DFT results

Crystal & Symmetry & experimental value & Theory & Result \\
\hline
Ti$_2$GaN & Cmcm, orthorhombic & Ti2GaN (hexagonal, P63/mmc): density 5.73 g/cm³ (calculated from lattice parameters) & revTPSS & mass density 5.94 g cm⁻³; total DOS at the Fermi energy 0.60 per eV per atom \\
Sc$_3$Zr$_2$N & P6$_3$/mmc, hexagonal & - & DFT-r2SCAN & mass density 4.63 g cm⁻³; decomposition energy ΔE$_d$ (compound minus competing phases) 67 meV/atom; E$_{coh}$ 5.38 eV atom⁻¹; total DOS at the Fermi energy 0.85 per eV per atom \\
Ca$_{15}$PoS$_{14}$ & Immm, orthorhombic & - & DFT-r2SCAN & mass density 2.93 g cm⁻³; decomposition energy ΔE$_d$ (compound minus competing phases) 26 meV/atom; E$_{coh}$ 4.87 eV atom⁻¹ \\
Ge$_2$Sb$_2$O$_9$ & C2/c, monoclinic & - & DFT-r2SCAN & mass density 6.51 g cm⁻³; decomposition energy ΔE$_d$ (compound minus competing phases) 33 meV/atom; E$_{coh}$ 4.52 eV atom⁻¹ \\